Calculated properties

ferroelectric orthorhombic HfO2, lanthanum–hydrogen complex (La_{Hf}–H_{i}), charge -1, spin 1/2, about C1 symmetry, nucleus: Hf with 7 O at 2.02 to 2.26 Å, 4.28 Å from the atom with the most spin by HSE06 (remark: this charge is never the stable one; the electron may be partly the host's own; the isotropic part lacks core polarization) => isotropic ¹⁷⁷Hf hyperfine coupling a 18.6 MHz, axial ¹⁷⁷Hf hyperfine coupling b (A∥ = a + 2b) 1.15 MHz